{"formula": "amorphous InGaZnO4 cooled from the melt at 3 K/ps", "case": "Zn atom (neighbours O at 1.87, 1.89 and 1.97 Å; nearest metal Ga at 2.95 Å; 2.3 Å from the defect) at an O vacancy (charge +2; the missing O was bonded to 1 In, 1 Ga and 1 Zn; nearest metals Zn at 2.3 Å, Zn at 2.8 Å, Ga at 3.0 Å, Ga at 3.0 Å and In at 3.2 Å)", "xc": "LAK ΔSCF on r²SCAN geometries", "remark": "not checked against measurements; a learned potential made the glass; without the cell's charged background, about 0.2 eV higher per unit of positive charge", "ΔE_B(Zn 2p) with respect to the pristine-film Zn average [eV]": 1.20}